amorphous indium gallium zinc oxide with an atomic ratio of In:Ga:Zn = 2:3:1, O atom (bonded to 1 In and 2 Ga; 2.77 Å from the defect) at an O vacancy with one H 6.0 Å away (charge -1; as H on metal; the missing O was bonded to 1 In and 2 Ga; the metals nearest to the vacant site are In at 2.0 Å, Zn at 2.3 Å, Ga at 2.5 Å, Ga at 3.0 Å and In at 3.1 Å); r²SCAN (remark: not checked against measurements; a learned potential made the glass; it may ionize in a larger cell; metals trap two of the electrons, and in HSE06 such forms are almost never as stable as charge +1; without the cell's charged background, about 0.2 eV higher per unit of positive charge; with the core hole its sign may differ); O 1s binding energy shift without final-state effects, relative to the O average in the defect-free film 0.24 eV; ΔEB(O 1s, initial state) with respect to the same site in the defect-free cell 0.30 eV
bimolecular gas-phase exchange GaHF₂ + SiH₄ → GaH₂F + SiH₃F; transition-state theory with Eckart tunneling on PBE0-D3(BJ)//ωB97X-D3(BJ) (remark: not checked against measurements); log10 of the high-pressure-limit rate constant (cm³ molecule⁻¹ s⁻¹) at 100 °C -15.9; log10 of the high-pressure-limit rate constant (cm³ molecule⁻¹ s⁻¹) at 200 °C -15.3; log10 of the high-pressure-limit rate constant (cm³ molecule⁻¹ s⁻¹) at 300 °C -14.9; log10 of the high-pressure-limit rate constant (cm³ molecule⁻¹ s⁻¹) at 400 °C -14.5
NaCl-type MgO–BeO superlattice with (111) orientation, space group P21/m, 4 then 2 cation planes repeated, stress-free, pseudocubic axes c ≥ b ≥ a; PBEsol on r2SCAN+rVV10 geometries (remark: this method missed its lab check); ion-clamped dielectric constant in the a direction 3.09; electronic dielectric constant ε∞ along b 3.09; cc component of the high-frequency dielectric tensor ε∞ 3.10
reaction SiHCl3* → SiHCl2* + Cl* on Si-terminated PtSi(011) (axes b < a < c) precovered with 3.8 CH3 per nm², surface cell area 1.58 nm²; RPBE//rev-vdW-DF2 (remark: the saddle is mainly another motion than the bond's breaking; the clean surface's value is doubtful; it binds differently on the clean surface); ΔΔE_TS (covered − clean, each vs. gas phase) 0.09 eV
wurtzite GaN (P63mc), Mn on Ga's site next to Sc on Ga's site, charge 0, spin 2, about Cs symmetry, nucleus: Sc with 4 N at 2.05 to 2.09 Å, part of the defect, 3.17 Å from the atom with the most spin; HSE06; net spin within the atom's Voronoi cell 0.006 electrons; atomic s spin population ρs (PAW sphere) 0.001 electrons; l = 1 component of the spin population in the atom's PAW sphere -0.001 electrons; d-orbital spin population in the atom's PAW sphere 0.007 electrons
SiH₂CH₃ adsorbed on the Si-terminated TaSi₂(101̄2) surface pre-covered by 6.5 I nm⁻², surface cell area 1.53 nm²; rev-vdW-DF2 (remark: an adsorbed state may be short-lived; the search may have missed a lower arrangement of the layer); Δφ on adsorption -0.16 eV; largest harmonic frequency of the adsorbed species 3049 cm⁻¹
monoclinic zirconium oxide (P2₁/c), Mg substituting for Zr adjacent to Mg substituting for Zr, lowest formation energy configuration for each q; DD-r2SCAN (remark: the pair may not be bound; its two charges lie on unlike sites or axes; not checked against measurements); transition level (−2/−4) above Ev 2.30 eV; pressure coefficient of ε(-2/-4) − EV 18 meV/GPa; pressure coefficient of EC − ε(-2/-4) -16 meV/GPa
amorphous In-Zn oxide (In:Zn = 2:1), O atom (neighbours In at 2.08 Å (which has 5 O), In at 2.23 Å (6 O), In at 2.24 Å (5 O), In at 2.28 Å (6 O)), defect-free, quenched sample 3, 1 eV broadening, energy scale calibrated to ZnO's measured peak; r2SCAN with half a core hole (remark: such values missed their lab check; a learned potential made the glass); oxygen K-edge XAS onset (0.25 Mb cross-section threshold) 531.13 eV; E_centroid (O K-edge XAS, 528–548 eV) 538.51 eV; O K-edge XANES peak energy (peak 1 of 4) 533.1 eV; photon energy of O K-edge absorption peak 2 of 4 536.3 eV; O K-edge XAS peak energy E_peak (3rd of 4) 540.4 eV; energy position of peak 4 of 4 in the O K-edge X-ray absorption near-edge structure 544.2 eV
surface reaction cod* → cyclo[CCH₂CH₂CHCHCH₂CH₂CH]* + H* on the (100) facet of Ir, cod: 1,5-cyclooctadiene; rev-vdW-DF2 (remark: this method missed its lab check); activation energy from the adsorbed reactant 0.53 eV; transition-state energy relative to the gas-phase reactant -2.31 eV
amorphous indium gallium zinc oxide with an atomic ratio of In:Ga:Zn = 3:1:1, Zn atom (bonded to 4 O; 3.85 Å from the defect) at an O vacancy holding two H (charge 0; as two H on metals; the missing O was bonded to 1 In and 2 Ga; nearest metals Ga at 2.0 Å, Ga at 2.2 Å, In at 2.7 Å, In at 3.4 Å and In at 3.6 Å); HSE06 on r2SCAN geometries (remark: such values missed their lab check; a learned potential made the glass); C_Q (e²qQ/h) of ⁶⁷Zn -13.0 MHz
Mo2C (Pbcn), S trapped at a vacancy of Mo, S next to 4 Mo and 2 C, host C displaced off the lattice sites, including the vacancy's formation, S taken from S2 gas, removed Mo referred to the pure element; PBEsol on rescaled r2SCAN geometries (remark: not checked against measurements); heat of solution without zero-point correction 1.84 eV; solution energy E_sol with r²SCAN ZPE 1.87 eV
AlGa₃P₄ (P4̄3m), W substituting for Ga, chemically ordered alloy; HSE06; maximum stable charge state, q_max 1 e; minimum stable charge q_min -1 e
C(100)-(2×1):F diamond, singly F-terminated dimer atoms, etch step H(g) → H (on its neighbour C), with the surface's C-C parted (the first reaction of H• near the C-C back bond of (*C)2(*CF)CF), 1.01 nm² surface cell; rev-vdW-DF2//r2SCAN+rVV10 (remark: not checked against measurements); adsorption energy of the reactant in the initial state, negative when bound -0.04 eV; energy change from the separated reactants to the product 0.56 eV
loss of one I atom from adsorbed SiH₂I to the Co/Si-terminated CoSi₂(110) surface, leaving SiH₂* and I*; optB88-vdW//rev-vdW-DF2 (remark: not checked against measurements); reaction energy at infinite separation of the adsorbed species -0.16 eV
Hf₀.₅Zr₀.₅O₂ in the orthorhombic Pbcn structure with 12.5% Al and 6.25% Mo substitution on the cation sublattice, stress-free, Hf₁₃Zr₁₃Al₄Mo₂O₆₄ SQS supercell, one configuration; r2SCAN+rVV10; average volume per cation 35.00 Å³
the aqueous cleavage of the Si-O bond of Si(OH)3-OSn(OH)3 (a cluster model of a silicate of Sn) by water, 3 further explicit waters, in pure water, associative path; ωB97M-V/SMD//B3LYP-D4 (remark: this method missed its lab check; in ωB97M-V/SMD it lies below a neighboring minimum, so is no barrier from that side; includes the metal's uptake of water; the metal may hold too few waters; forms with a further bridge, which can be much lower, were left out); relative Gibbs energy of TS1 (Si-O formation, 25 °C, separated reactants taken as zero) 16.8 kJ mol⁻¹
XeF₂ adsorbate on a bare β-Ga₂O₃(010) slab, undissociated, 0.73 molecules/nm²; r2SCAN+rVV10 (remark: the surface is metastable, as it has a lower form; at best metastable, as a reacted form is lower in r2SCAN+rVV10); min. d(F–Ga), adsorbate F to surface Ga 1.96 Å; largest Δr(Xe–F) upon adsorption 0.139 Å
dimerized Si₀.₅Ge₀.₅(100)-(2×1) with all dimer atoms singly capped by chlorine, etch step (*GeCl)(*Si)2SiCl + HCl(g) → (*GeCl)(*Si)SiCl2 + *SiH (HCl breaking the Si-Si back bond), Si site with initial bond lengths Si–Cl 2.05 Å, Si–Si 2.34 and 2.36 Å, Si–Ge 2.47 Å, cleavage of the 2.36 Å bond, 1.22 nm² surface cell; r2SCAN+rVV10 (remark: this method missed its lab check on barriers; one random arrangement of the alloy); activation barrier relative to the adsorbed reactants 1.63 eV; ΔE‡ measured from the separated reactants 1.46 eV; Ea,rev 1.54 eV; effective activation energy Ea,eff (greatest rise from any state to any later state) 1.63 eV
zinc-blende gallium(III) arsenide, Be substituting for Ga adjacent to an As monovacancy, charge +1, spin 1/2, about Cs symmetry, nucleus: Be with 3 As at 2.20 to 2.21 Å, part of the defect, 4.4 Å from the atom with the most spin; HSE06 (remark: this charge is never the stable one); isotropic part of the beryllium-9 hyperfine coupling tensor -1.00 MHz; ⁹Be anisotropic hyperfine parameter b (A∥ = a + 2b) -0.23 MHz; quadrupole interaction constant eQV_zz/h for ⁹Be 1.70 MHz; electric field gradient asymmetry parameter 0.01; net spin within the atom's Voronoi cell 0.034 electrons; atomic s spin population ρs (PAW sphere) 0.001 electrons
C-type yttrium(III) oxide, Zr substituting for Y adjacent to an O monovacancy, charge -1, on the Y site with 6 O at 2.25 to 2.33 Å, atom: O with 3 Y at 2.25 to 2.28 Å and 1 Zr at 2.39 Å, 2.4 Å from the defect; PBEsol ΔSCF on r2SCAN geometries (remark: such values missed their lab check; the ground state's spin is unsure); O 1s core-level shift relative to the perfect crystal -0.31 eV
V_Ga + H near the interface of Al₀.₂₅Ga₀.₇₅N strained to the in-plane lattice of GaN(0001), 4.2 Å into the Al0.25Ga0.75N from interface 1, the Ga face, (0001), of GaN against Al0.25Ga0.75N; TASK (remark: one site in one model; one charge is only metastable; the defect moves or rebonds away from this site; a broken-symmetry spin state; the same calculation in HSE06 missed its lab check); +4/+1 trap level above the GaN valence band edge -0.19 eV; +2/+1 trap level above the GaN valence band edge -1.42 eV
the reaction POF3* → PF2O* + F* on Rh(100); r2SCAN+rVV10//rev-vdW-DF2 (remark: not checked against measurements); reaction energy at infinite separation of the adsorbed species -0.88 eV
gas-phase dissociative electron attachment e⁻ + YCl₃(py) → YCl₂(py)⁻ + Cl, py: pyridine; PBE0-D3(BJ)//ωB97X-D3(BJ) (remark: not checked against measurements); thermodynamic threshold (T = 0 K) 3.26 eV
a-Ga-Zn-O (cation ratio Ga:Zn = 5:1), Ga atom (with a share of the trapped electrons; neighbours O at 1.89, 1.93 and 1.96 Å; H at 2.13 Å; nearest metal Ga at 2.51 Å; 1.59 Å from the defect) at an O vacancy holding one H (charge -1; as H on metal; the missing O was bonded to 3 Ga; nearest metals Ga at 1.6 Å, Ga at 2.1 Å, Ga at 2.2 Å, Zn at 3.2 Å and Ga at 3.6 Å); LAK ΔSCF on r2SCAN geometries (remark: not checked against measurements; a learned potential made the glass; metals trap two of the electrons; without the cell's charged background, about 0.2 eV higher per unit of positive charge); Ga 2p binding energy relative to the average for gallium in the defect-free film -0.26 eV
interstitial H in amorphous In-Al-Zn-O with an In:Al:Zn atomic ratio of 3:1:2, N = 154 atoms, sample 4; DD-PBE0 (remark: a learned potential made the glass; the activation energy is too high, to judge by measurements on In-Ga-Zn oxides); effective long-range hopping barrier with the deepest site as energy zero, charge +1 1.36 eV
α-cristobalite SiO₂(101) with 4.9 single Si-OH groups per nm², reaction O-Ta(NMe2)4* + OH → O-Ta(NMe2)3(OH)* + NMe2 (ligand's substitution by a radical; following O-H* + Ta(NMe2)5 → O-Ta(NMe2)4* + HNMe2; the grafted Ta is bonded to one O of the surface), 1.63 nm² surface cell; r2SCAN+rVV10 (remark: the saddle may be that of another motion); R(Ta-O) in the transition-state geometry, new bond 2.00 Å; transition-state interatomic distance of the Ta–N bond broken in the reaction 3.25 Å; lower bound on the TS imaginary frequency 48 cm⁻¹
a-In-Ga-O (cation ratio In:Ga = 1:5), 12 non-hydroxyl O atoms (those within 4 Å of the defect) at interstitial H (charge +1; as a hydroxyl; nearest metals Ga at 2.3 Å, Ga at 2.5 Å, Ga at 2.5 Å, Ga at 2.7 Å and Ga at 3.2 Å); r²SCAN (remark: not checked against measurements; a learned potential made the glass; without the cell's charged background, about 0.2 eV higher per unit of positive charge); average initial-state O 1s core-level binding energy shift relative to the same atoms in the defect-free structure 0.05 eV
adsorbed AlH(CH₃)Cl → adsorbed Al(CH₃)Cl + adsorbed H on η2-CuAl(001) with Al/Cu termination, lattice axes labelled so that b < c < a; harmonic transition-state theory on optB88-vdW//rev-vdW-DF2 (remark: the same calculation in rev-vdW-DF2 missed its lab check on barriers); decadic logarithm of the forward rate coefficient in s⁻¹ at 200 °C 5.5; decadic logarithm of the forward rate coefficient in s⁻¹ at 300 °C 6.9; decadic logarithm of the forward rate coefficient in s⁻¹ at 400 °C 7.9; log10 of the reverse rate coefficient in s⁻¹ per surface site at 300 °C, for unit coverages of the reacting species 8.3; log10 of the probability of reaction per surface impingement from the gas at 300 °C 0.0
B+Y co-substituted AlN in the zinc blende structure (cation site fractions: B 8.33%, Y 8.33%), stress-free, Al₄₀B₄Y₄N₄₈ SQS supercell, one configuration; HSE06 on r2SCAN+rVV10 geometries (remark: not checked against measurements); valence band top measured from that of the wurtzite phase, using anion alignment -0.15 eV; ΔCBM vs. wurtzite, anion alignment -0.90 eV
monoclinic HfO2 (P21/c), Ba on Hf's site next to a vacancy of O, charge +1, spin 1/2, on the O site with 3 Hf at a mean 2.08 Å, about C1 symmetry, nucleus: Hf with 7 O at 2.05 to 2.19 Å, 2.07 Å from the atom with the most spin; HSE06 (remark: this charge is never the stable one; the isotropic part lacks core polarization); isotropic hyperfine coupling constant of ¹⁷⁷Hf -25.5 MHz; axial part (A∥ − A_iso)/2 of the ¹⁷⁷Hf hyperfine tensor 0.66 MHz
AlSc (Pm3̄m), bismuth impurity atoms dissolved, element-rich limits at μi = μi(pure element) or where a vacancy formation energy reaches zero, other compounds neglected; RPBE on r2SCAN geometries (remark: the same calculation in r2SCAN missed its lab check; this route is in doubt); Q (V_Al mechanism, equilibrium, Sc-rich, from the most stable site) 2.41 eV; equilibrium activation energy Q for diffusion via Al vacancies in the Al-rich limit, measured from its lowest-energy site 3.27 eV
clean GaAs(001)-c(4×4)β, neutral N atom on As's site, 1.28 nm² cell; r2SCAN+rVV10; ⟨d(N–host)⟩ for the bonds of N in the top atomic layer 1.93 Å; mean length of the N atom's bonds to the host (in the second atomic layer (a fourfold site next to two anions)) 2.07 Å; mean length of the N atom's bonds to the host (in the second atomic layer (a threefold site next to one anion)) 1.91 Å; mean N-host bond length in the third subsurface layer 2.02 Å; average N–host bond length for N in the sixth atomic layer 2.06 Å; mean length of the N atom's bonds to the host (in the eighth atomic layer) 2.05 Å